Formula & Space group & System & Method & Result \\
\hline
La2Ru2CGe2 & C2/m & C-site B (BC), on 1 of 4 sublattice sites & PBEsol & density of states within about 0.4 eV of the Fermi level 0.509 states/eV per atom \\
Y2SiSe(11-20) & R-3m & slab thickness = 12.1 Å & mBEEF & work function 3.8 eV \\